We ran DFT-PBEsol on a (010) slab of Y-Co-Sn compound Y3Co2Sn3 [C2/m, monoclinic] (8.6 Å thick) and found that its E_vac − E_F is 4.24 eV.

When the neutral point defect V_Mg in Rb-Mg-Bi compound RbMgBi [P4/nmm, tetragonal] (pure-element reservoirs, 24-atom supercell) is calculated with DFT-HSE06 (remark: doubtful: it includes the strain energy of another functional's geometry), the energy of formation is 2.49 eV.

We ran DFT-PBEsol on zirconium copper silver silicide (Zr2CuAg3Si4) [C222, orthorhombic] (remark: doubtful: it relaxed to a cell whose proportions differ from the given one's by over 8%) and found that its cell volume per atom is 16.0 Å3/atom.

When Ga substituting for Sn (site 3 of 4) in MgLa2Sn9 [P4/mmm] (1 in 18) is calculated with DFT-HSE06 (remark: doubtful: it includes the strain energy of another functional's geometry), the substitutional energy is 0.12 eV.

We ran DFT-PBEsol on ordered GaP0.2As0.6Sb0.2 [Cm, monoclinic] and found that its reciprocal of the direction-averaged inverse hole effective mass is 0.067 mₑ.

When a (100) slab of Cd2OSe [Pnma, orthorhombic] (15.0 Å thick) is calculated with DFT-r2SCAN, the average nearest-neighbor distance is 2.273 angstrom, the geometric slab thickness excluding atomic radii is 12.34 angstrom and the shortest interatomic distance d_min is 2.083 angstrom.

We ran DFT-r2SCAN on C substituting for N in Ca2BeN2 [I4/mmm] (1 in 10) and found that its total magnetic moment per cell is 1 Bohr magnetons and its maximum atom-resolved spin moment is 0.322 Bohr magnetons.

We ran DFT-r2SCAN on the neutral point defect H_i in As2Ga6PSb3 [P3m1, trigonal] (supercell size: 36 atoms) and found that its calculated gap between the highest occupied and lowest unoccupied levels is 0.000 eV.

We ran DFT-HSE06 on a (11-20) slab of sodium rhodium sulfide (NaRhS2) [P-3m1, trigonal] (5.4 Å thick) and found that its ionization energy is 5.06 eV.

When the neutral point defect V_Ag (site 2 of 2) in lithium silver iodide (LiAg3I4) [I-42m, tetragonal] (pure-element reservoirs, 32-atom supercell) is calculated with DFT-r2SCAN, the energy of formation is 0.99 eV.

We ran r2SCAN+SOC on an ultrathin sheet of zirconium monochloride (ZrCl) [P-3m1, trigonal] (3-layer) and found that its E_vac − E_F is 4.50 eV.

When ordered CoGa0.5Al0.5 [Fm-3m, cubic] is calculated with r2SCAN+SOC, the calculated bandgap is 0.00 eV.

When a (010) slab of Ta-Pd compound TaPd2 [Immm, orthorhombic] (5.8 Å thick) is calculated with DFT-r2SCAN, the surface energy is 2.66 J m-2.

We ran optB88-vdW on platinum palladium fluoride (Pt2PdF9) [P321, trigonal] (remark: doubtful: a missing or small moment may come from starting with too little spin, or none) and found that its D(E) averaged from about 0.4 eV below to about 0.4 eV above E_F is 0.435 states/eV per atom.

We ran DFT-r2SCAN on a (100) slab of ordered CuIn0.5Al0.5S2 [I-42m, tetragonal] (5.4 Å thick) and found that its ionization energy is 5.23 eV.

We ran SG4 on the point defect Pb_Ge (site 3 of 3) in ordered SrSi0.25Ge0.75 [Pmm2, orthorhombic] (substitution level 1/12) (remark: doubtful: it includes the strain energy of another functional's geometry) and found that its substitutional energy is 0.51 eV.

When As5In5SbZn [Fmm2, orthorhombic] (middle one of the dopant pairs) is calculated with BEEF-vdW (remark: doubtful: it includes the strain energy of another functional's geometry), the energy of the pair relative to the two isolated defects is -0.089 eV.

When Ge substituting for B in NaBC [P-6m2] (1 in 12) is calculated with DFT-r2SCAN, the substitutional energy is 2.81 eV.

We ran r2SCAN+SOC on the point defect Li_Mg in Mg-Pd-Bi compound Mg2PdBi [P4/mmm, tetragonal] (substitution level 1/16) and found that its D(E) averaged from about 0.4 eV below to about 0.4 eV above E_F is 0.338 states/eV per atom.

When the neutral point defect V_F (5-fold site) in potassium hexafluorouranate(IV) (K2UF6) [P-62m, hexagonal] (pure-element reservoirs, 27-atom supercell) is calculated with DFT-PBEsol, the energy of formation is 4.75 eV.

We ran DFT-HSE06 on the Mo-Ru-Co compound MoRu2Co [P-6m2, hexagonal] (remark: doubtful: the run may have ended in a false, metastable or unconverged electronic or spin state) and found that its net spin moment is 0.71 μB/atom.

When PtAg [Pmmn] is calculated with DFT-PBEsol, the lattice parameter a is 2.788 angstrom, the length of lattice vector b is 4.691 angstrom, the lattice parameter c is 4.823 angstrom, the crystal density is 15.95 g/cm3, the average nearest-neighbor distance is 2.745 angstrom and the shortest interatomic distance d_min is 2.741 angstrom.

When the neutral point defect Cr_In in a sheet of indium chromium sulfide (InCrS3) (pure-element reservoirs, 20-atom supercell) is calculated with DFT-r2SCAN, the energy of formation is -0.35 eV.

When a (100) slab of scandium bismuth sulfide (ScBiS3) [P2_1/m, monoclinic] (6.1 Å thick) is calculated with optB86b-vdW, the ionization energy is 6.04 eV.